compound & space group & case & theory & result \\
\hline
PtSe & P4_2/m & face: (0 0 1) & a learned potential, on slabs that it relaxed and DFT didn't & average surface energy of the equilibrium crystal shape from slabs relaxed with a machine-learned potential rather than DFT 1.31 J/m2; percentage area of the dominant form in the equilibrium habit, from slabs optimised with a machine-learned interatomic potential and not DFT 22 %; equilibrium morphology flatness from MLFF-optimised slabs without DFT re-optimisation 1; Wulff shape elongation (MLIP-relaxed slabs, no DFT relaxation) 1.01; equilibrium morphology sphericity (slabs optimised by ML potential, not by DFT) 0.97; Wulff area fraction of {001} from slabs relaxed with a machine-learned potential and not with DFT 2 % \\
Eu3InO & Pm-3m & - & a learned potential, on slabs that it relaxed and DFT didn't & average surface energy of the equilibrium crystal shape from slabs relaxed with a machine-learned potential rather than DFT 0.75 J/m2; percentage area of the dominant form in the equilibrium habit, from slabs optimised with a machine-learned interatomic potential and not DFT 38 %; equilibrium morphology flatness from MLFF-optimised slabs without DFT re-optimisation 1; Wulff shape elongation (MLIP-relaxed slabs, no DFT relaxation) 1; equilibrium morphology sphericity (slabs optimised by ML potential, not by DFT) 0.96 \\
C14 zirconium dialuminide & P6_3/mmc & - & a learned potential, on slabs that it relaxed and DFT didn't & average surface energy of the equilibrium crystal shape from slabs relaxed with a machine-learned potential rather than DFT 1.88 J/m2; percentage area of the dominant form in the equilibrium habit, from slabs optimised with a machine-learned interatomic potential and not DFT 22.4 %; equilibrium morphology flatness from MLFF-optimised slabs without DFT re-optimisation 1; Wulff shape elongation (MLIP-relaxed slabs, no DFT relaxation) 1.01; equilibrium morphology sphericity (slabs optimised by ML potential, not by DFT) 0.98 \\
Fe5Si2B & I4/mcm & - & a learned potential, on slabs that it relaxed and DFT didn't & average surface energy of the equilibrium crystal shape from slabs relaxed with a machine-learned potential rather than DFT 2.46 J/m2; percentage area of the dominant form in the equilibrium habit, from slabs optimised with a machine-learned interatomic potential and not DFT 27 %; equilibrium morphology flatness from MLFF-optimised slabs without DFT re-optimisation 1.12; Wulff shape elongation (MLIP-relaxed slabs, no DFT relaxation) 1; equilibrium morphology sphericity (slabs optimised by ML potential, not by DFT) 0.98 \\
ZnIn2SnP4 & I-42m & - & a learned potential, on slabs that it relaxed and DFT didn't & average surface energy of the equilibrium crystal shape from slabs relaxed with a machine-learned potential rather than DFT 0.96 J/m2; percentage area of the dominant form in the equilibrium habit, from slabs optimised with a machine-learned interatomic potential and not DFT 43 %; equilibrium morphology flatness from MLFF-optimised slabs without DFT re-optimisation 1; Wulff shape elongation (MLIP-relaxed slabs, no DFT relaxation) 1.03; equilibrium morphology sphericity (slabs optimised by ML potential, not by DFT) 0.949 \\
chalcopyrite silver selenogallate & - & - & a learned potential, on slabs that it relaxed and DFT didn't & average surface energy of the equilibrium crystal shape from slabs relaxed with a machine-learned potential rather than DFT 0.50 J/m2; percentage area of the dominant form in the equilibrium habit, from slabs optimised with a machine-learned interatomic potential and not DFT 40 %; equilibrium morphology flatness from MLFF-optimised slabs without DFT re-optimisation 1; Wulff shape elongation (MLIP-relaxed slabs, no DFT relaxation) 1.18; equilibrium morphology sphericity (slabs optimised by ML potential, not by DFT) 0.928 \\
Sc3HfO6 & P2_1/m & - & a learned potential, on slabs that it relaxed and DFT didn't & average surface energy of the equilibrium crystal shape from slabs relaxed with a machine-learned potential rather than DFT 1.52 J/m2; percentage area of the dominant form in the equilibrium habit, from slabs optimised with a machine-learned interatomic potential and not DFT 34 %; equilibrium morphology flatness from MLFF-optimised slabs without DFT re-optimisation 1.079; Wulff shape elongation (MLIP-relaxed slabs, no DFT relaxation) 1.12; equilibrium morphology sphericity (slabs optimised by ML potential, not by DFT) 0.92 \\
Ga2Si2O7 & P2_1/c & - & a learned potential, on slabs that it relaxed and DFT didn't & average surface energy of the equilibrium crystal shape from slabs relaxed with a machine-learned potential rather than DFT 1.16 J/m2; percentage area of the dominant form in the equilibrium habit, from slabs optimised with a machine-learned interatomic potential and not DFT 42 %; equilibrium morphology flatness from MLFF-optimised slabs without DFT re-optimisation 1.37; Wulff shape elongation (MLIP-relaxed slabs, no DFT relaxation) 1.05; equilibrium morphology sphericity (slabs optimised by ML potential, not by DFT) 0.855 \\
GeSi2O6 & C2/c & face: (1 1 0) & a learned potential, on slabs that it relaxed and DFT didn't & average surface energy of the equilibrium crystal shape from slabs relaxed with a machine-learned potential rather than DFT 1.21 J/m2; percentage area of the dominant form in the equilibrium habit, from slabs optimised with a machine-learned interatomic potential and not DFT 59 %; equilibrium morphology flatness from MLFF-optimised slabs without DFT re-optimisation 1.011; Wulff shape elongation (MLIP-relaxed slabs, no DFT relaxation) 1.01; equilibrium morphology sphericity (slabs optimised by ML potential, not by DFT) 0.84; Wulff area fraction of {110} from slabs relaxed with a machine-learned potential and not with DFT 59 % \\
La2Co2Ag & Cmmm & - & a learned potential, on slabs that it relaxed and DFT didn't & average surface energy of the equilibrium crystal shape from slabs relaxed with a machine-learned potential rather than DFT 1.18 J/m2; percentage area of the dominant form in the equilibrium habit, from slabs optimised with a machine-learned interatomic potential and not DFT 16 %; equilibrium morphology flatness from MLFF-optimised slabs without DFT re-optimisation 1.277; Wulff shape elongation (MLIP-relaxed slabs, no DFT relaxation) 1.02; equilibrium morphology sphericity (slabs optimised by ML potential, not by DFT) 0.96 \\
SrTiGeO5 & P2_1/c & - & a learned potential, on slabs that it relaxed and DFT didn't & average surface energy of the equilibrium crystal shape from slabs relaxed with a machine-learned potential rather than DFT 1.12 J/m2; percentage area of the dominant form in the equilibrium habit, from slabs optimised with a machine-learned interatomic potential and not DFT 29 %; equilibrium morphology flatness from MLFF-optimised slabs without DFT re-optimisation 1.59; Wulff shape elongation (MLIP-relaxed slabs, no DFT relaxation) 1.1; equilibrium morphology sphericity (slabs optimised by ML potential, not by DFT) 0.896 \\
ScGa2 & Cmmm & - & a learned potential, on slabs that it relaxed and DFT didn't & average surface energy of the equilibrium crystal shape from slabs relaxed with a machine-learned potential rather than DFT 1.40 J/m2; percentage area of the dominant form in the equilibrium habit, from slabs optimised with a machine-learned interatomic potential and not DFT 34 %; equilibrium morphology flatness from MLFF-optimised slabs without DFT re-optimisation 1.14; Wulff shape elongation (MLIP-relaxed slabs, no DFT relaxation) 1.03; equilibrium morphology sphericity (slabs optimised by ML potential, not by DFT) 0.96 \\
gadolinium orthovanadate & I4_1/a & - & a learned potential, on slabs that it relaxed and DFT didn't & average surface energy of the equilibrium crystal shape from slabs relaxed with a machine-learned potential rather than DFT 1.13 J/m2; percentage area of the dominant form in the equilibrium habit, from slabs optimised with a machine-learned interatomic potential and not DFT 21 %; equilibrium morphology flatness from MLFF-optimised slabs without DFT re-optimisation 1.19; Wulff shape elongation (MLIP-relaxed slabs, no DFT relaxation) 1; equilibrium morphology sphericity (slabs optimised by ML potential, not by DFT) 0.953 \\
Ag2NiCrF7 weberite & - & - & a learned potential, on slabs that it relaxed and DFT didn't & average surface energy of the equilibrium crystal shape from slabs relaxed with a machine-learned potential rather than DFT 0.72 J/m2; percentage area of the dominant form in the equilibrium habit, from slabs optimised with a machine-learned interatomic potential and not DFT 54 %; equilibrium morphology flatness from MLFF-optimised slabs without DFT re-optimisation 1.19; Wulff shape elongation (MLIP-relaxed slabs, no DFT relaxation) 1.23; equilibrium morphology sphericity (slabs optimised by ML potential, not by DFT) 0.901 \\
O3-NaTiO2 & - & - & a learned potential, on slabs that it relaxed and DFT didn't & average surface energy of the equilibrium crystal shape from slabs relaxed with a machine-learned potential rather than DFT 0.95 J/m2; percentage area of the dominant form in the equilibrium habit, from slabs optimised with a machine-learned interatomic potential and not DFT 85.5 %; equilibrium morphology flatness from MLFF-optimised slabs without DFT re-optimisation 1.07; Wulff shape elongation (MLIP-relaxed slabs, no DFT relaxation) 1; equilibrium morphology sphericity (slabs optimised by ML potential, not by DFT) 0.85 \\
Pr12Ni6Bi & Im-3 & face: (1 0 0) & a learned potential, on slabs that it relaxed and DFT didn't & average surface energy of the equilibrium crystal shape from slabs relaxed with a machine-learned potential rather than DFT 1.15 J/m2; percentage area of the dominant form in the equilibrium habit, from slabs optimised with a machine-learned interatomic potential and not DFT 40 %; equilibrium morphology flatness from MLFF-optimised slabs without DFT re-optimisation 1; Wulff shape elongation (MLIP-relaxed slabs, no DFT relaxation) 1; equilibrium morphology sphericity (slabs optimised by ML potential, not by DFT) 0.98; Wulff area fraction of {100} from slabs relaxed with a machine-learned potential and not with DFT 7.2 % \\
Zr5Sn4 & P6_3/mcm & - & a learned potential, on slabs that it relaxed and DFT didn't & average surface energy of the equilibrium crystal shape from slabs relaxed with a machine-learned potential rather than DFT 1.66 J/m2; percentage area of the dominant form in the equilibrium habit, from slabs optimised with a machine-learned interatomic potential and not DFT 46 %; equilibrium morphology flatness from MLFF-optimised slabs without DFT re-optimisation 1.08; Wulff shape elongation (MLIP-relaxed slabs, no DFT relaxation) 1; equilibrium morphology sphericity (slabs optimised by ML potential, not by DFT) 0.96 \\
EuAl2Se4 & Cccm & - & a learned potential, on slabs that it relaxed and DFT didn't & average surface energy of the equilibrium crystal shape from slabs relaxed with a machine-learned potential rather than DFT 0.41 J/m2; percentage area of the dominant form in the equilibrium habit, from slabs optimised with a machine-learned interatomic potential and not DFT 65 %; equilibrium morphology flatness from MLFF-optimised slabs without DFT re-optimisation 1.03; Wulff shape elongation (MLIP-relaxed slabs, no DFT relaxation) 1.63; equilibrium morphology sphericity (slabs optimised by ML potential, not by DFT) 0.85 \\
YZr3N & Pmn2_1 & - & a learned potential, on slabs that it relaxed and DFT didn't & average surface energy of the equilibrium crystal shape from slabs relaxed with a machine-learned potential rather than DFT 1.80 J/m2; percentage area of the dominant form in the equilibrium habit, from slabs optimised with a machine-learned interatomic potential and not DFT 32 %; equilibrium morphology flatness from MLFF-optimised slabs without DFT re-optimisation 1.172; Wulff shape elongation (MLIP-relaxed slabs, no DFT relaxation) 1.05; equilibrium morphology sphericity (slabs optimised by ML potential, not by DFT) 0.95 \\
RuNbO4 & Cmmm & - & a learned potential, on slabs that it relaxed and DFT didn't & average surface energy of the equilibrium crystal shape from slabs relaxed with a machine-learned potential rather than DFT 1.477 J/m2; percentage area of the dominant form in the equilibrium habit, from slabs optimised with a machine-learned interatomic potential and not DFT 24 %; equilibrium morphology flatness from MLFF-optimised slabs without DFT re-optimisation 1.31; Wulff shape elongation (MLIP-relaxed slabs, no DFT relaxation) 1.02; equilibrium morphology sphericity (slabs optimised by ML potential, not by DFT) 0.94 \\
HfSiO4 & I41/amd & face: (2 1 3) & a learned potential, on slabs that it relaxed and DFT didn't & average surface energy of the equilibrium crystal shape from slabs relaxed with a machine-learned potential rather than DFT 1.59 J/m2; percentage area of the dominant form in the equilibrium habit, from slabs optimised with a machine-learned interatomic potential and not DFT 49 %; equilibrium morphology flatness from MLFF-optimised slabs without DFT re-optimisation 1; Wulff shape elongation (MLIP-relaxed slabs, no DFT relaxation) 1.57; equilibrium morphology sphericity (slabs optimised by ML potential, not by DFT) 0.88; Wulff area fraction of {213} from slabs relaxed with a machine-learned potential and not with DFT 0.00 % \\
Pb3CuGe5O14 & C2/c & - & a learned potential, on slabs that it relaxed and DFT didn't & average surface energy of the equilibrium crystal shape from slabs relaxed with a machine-learned potential rather than DFT 0.94 J/m2; percentage area of the dominant form in the equilibrium habit, from slabs optimised with a machine-learned interatomic potential and not DFT 35 %; equilibrium morphology flatness from MLFF-optimised slabs without DFT re-optimisation 1.02; Wulff shape elongation (MLIP-relaxed slabs, no DFT relaxation) 1.15; equilibrium morphology sphericity (slabs optimised by ML potential, not by DFT) 0.92 \\
Sc2Te & Pnma & - & a learned potential, on slabs that it relaxed and DFT didn't & average surface energy of the equilibrium crystal shape from slabs relaxed with a machine-learned potential rather than DFT 1.143 J/m2; percentage area of the dominant form in the equilibrium habit, from slabs optimised with a machine-learned interatomic potential and not DFT 14 %; equilibrium morphology flatness from MLFF-optimised slabs without DFT re-optimisation 1.1; Wulff shape elongation (MLIP-relaxed slabs, no DFT relaxation) 1.05; equilibrium morphology sphericity (slabs optimised by ML potential, not by DFT) 0.97 \\
BaPd5Si12 & C2/m & - & a learned potential, on slabs that it relaxed and DFT didn't & average surface energy of the equilibrium crystal shape from slabs relaxed with a machine-learned potential rather than DFT 1.25 J/m2; percentage area of the dominant form in the equilibrium habit, from slabs optimised with a machine-learned interatomic potential and not DFT 14 %; equilibrium morphology flatness from MLFF-optimised slabs without DFT re-optimisation 1.12; Wulff shape elongation (MLIP-relaxed slabs, no DFT relaxation) 1.03; equilibrium morphology sphericity (slabs optimised by ML potential, not by DFT) 0.97 \\